Calculated properties

Cu (Fm-3m, No. 225), (001) surface plane, 14.3 Å film | PBEsol | average nearest-neighbour interatomic distance: 2.512 Å | slab thickness between the outermost nuclei: 12.45 Å | shortest interatomic distance: 2.494 Å
InAl₂As₃ (I-4m2, No. 119), (100) surface plane, 8.2 Å film | LDA | average nearest-neighbour interatomic distance: 2.459 Å | slab thickness between the outermost nuclei: 6.703 Å | shortest interatomic distance: 2.412 Å
zinc-blende TiC, (110) surface plane, 10.0 Å film | PBE | average nearest-neighbour interatomic distance: 2.002 Å | slab thickness between the outermost nuclei: 8.220 Å | shortest interatomic distance: 1.977 Å
Y₂ScAlO₆ (P-6m2, No. 187), (11-20) surface plane, 5.3 Å film | PBEsol | average nearest-neighbour interatomic distance: 1.961 Å | slab thickness between the outermost nuclei: 3.597 Å | shortest interatomic distance: 1.771 Å
PtS₂ (P-3m1, No. 164), 2D form, 3 layers | PBE+D3(BJ) | average nearest-neighbour interatomic distance: 2.389 Å | thickness excluding van der Waals radii: 11.92 Å | average layer spacing d_avg: 4.736 Å
KFe₂As₂ (I4/mmm, No. 139), (101) surface plane, 7.1 Å film | PBEsol | average nearest-neighbour interatomic distance: 2.499 Å | slab thickness between the outermost nuclei: 6.146 Å | shortest interatomic distance: 2.277 Å
Li₂GaAlO₄ (C2/m, No. 12), (010) surface plane, 4.3 Å film | PBEsol | average nearest-neighbour interatomic distance: 1.867 Å | slab thickness between the outermost nuclei: 2.927 Å | shortest interatomic distance: 1.745 Å
CaAl2Si2 (P-3m1), (11-20) surface, 6.2 Å film | PBEsol | average nearest-neighbour interatomic distance: 2.577 Å | slab thickness between the outermost nuclei: 4.512 Å | shortest interatomic distance: 2.459 Å
CoPt₂Ni (Pmmm, No. 47), (110) surface plane, 8.7 Å film | PBE | average nearest-neighbour interatomic distance: 2.591 Å | slab thickness between the outermost nuclei: 6.539 Å | shortest interatomic distance: 2.537 Å
TiCu, (001)-oriented slab, about 12 Å thick, with W for the outermost Ti | PBE | average nearest-neighbour interatomic distance: 2.604 Å | thickness excluding van der Waals radii: 10.11 Å | distance from a substituted site to the nearest host atom in the film: 2.624 Å
wurtzite ZnO (P63mc), (10-10) surface, 8.5 Å film | PBE | average nearest-neighbour interatomic distance: 1.922 Å | slab thickness between the outermost nuclei: 6.618 Å | shortest interatomic distance: 1.864 Å
TiCrO4 (Cmmm), (010) surface, 9.7 Å film | PBE | average nearest-neighbour interatomic distance: 1.889 Å | slab thickness between the outermost nuclei: 8.855 Å | shortest interatomic distance: 1.800 Å
AuAg₆ (R-3, No. 148), (11-20) surface plane, 3.8 Å film | PBEsol | average nearest-neighbour interatomic distance: 2.749 Å | slab thickness between the outermost nuclei: 2.968 Å | shortest interatomic distance: 2.728 Å
TaNbC2 (P-6m2), (11-20) surface, 11.0 Å film | LDA | average nearest-neighbour interatomic distance: 2.075 Å | slab thickness between the outermost nuclei: 9.637 Å | shortest interatomic distance: 2.006 Å
ordered Sb₂Se₁.₅Te₁.₅ (C2/m, No. 12), (010) surface plane, 4.1 Å film | PBEsol | average nearest-neighbour interatomic distance: 2.642 Å | slab thickness between the outermost nuclei: 4.308 Å | shortest interatomic distance: 2.548 Å
PbHgSe₂ (R3m, No. 160), 2D form, 2 layers | r²SCAN+D3(BJ) | average nearest-neighbour interatomic distance: 2.704 Å | thickness excluding van der Waals radii: 13.25 Å | average layer spacing d_avg: 8.119 Å